| Formula | Symmetry | System | Theory | Remark | Result |
|---|---|---|---|---|---|
| D019 WIr₃ | - | Cd-on-W substitution (Cd(W)), 1-in-6 replacement | HSE | - | density of states N(E) averaged over approximately EF ± 0.4 eV 0.315 states/eV per atom |
| hexagonal Mg₃Ga intermetallic | P6̄m2 | neutral H interstitial (Hᵢ), Mg-rich limit, 48-atom supercell | HSE | doubtful: it includes the strain energy of another functional's geometry | formation enthalpy 0.20 eV |
| GdCu2Si2 | I4/mmm | (100) surface, 5.9 Å film | GGA-PBEsol | - | spin polarization near the Fermi level -16.04 %; maximum atom-resolved spin moment 6.821 μ_B |
| Co2AlSi | P21 | - | GGA-PBEsol | - | cell volume per atom 11.1 Å^3/atom |
| Sc6SiS5 | C2/m | - | r²SCAN | - | cell volume per atom 18.2 Å^3/atom |
| orthorhombic strontium cadmium arsenide (Sr₂CdAs₂) | Cmc2₁ | neutral Sr vacancy (V(Sr)) (5-fold site), 30 atoms per supercell, pure elements as reference | PBEsol+D3(BJ) | doubtful: it includes the strain energy of another functional's geometry | formation enthalpy 5.33 eV |
| VCu2 | P6/mmm | (11-20) surface, 8.3 Å film | r²SCAN | - | mean nearest-neighbor separation 2.385 Å; separation of the film's two opposite outermost atomic planes 6.302 Å; shortest interatomic distance d_min 2.354 Å |
| CrFeNi6 | P4/mmm | neutral Cr-on-Ni antisite (next to 4 Cr and 8 Ni), 32-atom cell | r²SCAN+rVV10 | - | density of states N(E) averaged over approximately EF ± 0.4 eV 0.793 states/eV per atom; spin polarization near the Fermi level 10.54 %; net magnetic moment of the simulation cell (spin only) 38.93 μ_B; maximum atom-resolved spin moment 3.199 μ_B |
| Ti3Rh | Cmcm | (001) surface, 13.1 Å film | vdW-DF3-opt1 | doubtful: it includes the strain energy of another functional's geometry | surface energy σ 2.25 J m⁻² |
| monoclinic vanadium molybdenum oxide (VMoO₅) | Cm | (010)-oriented surface, thickness t = 7.4 Å | BLYP | - | VBM depth below vacuum 4.99 eV |
| tetragonal lithium aluminum gallium selenide (Li₂AlGaSe₄) | P4̄2m | - | r²SCAN | - | cell volume per atom 22.9 Å^3/atom |
| Rh2Ni3 | R-3m | (10-11) surface, 8.9 Å film | HSE | doubtful: it includes the strain energy of another functional's geometry | surface energy σ 2.04 J m⁻² |